At the HSE06 level, spinel V3O4 shows a calculated E_g of 0.00 eV.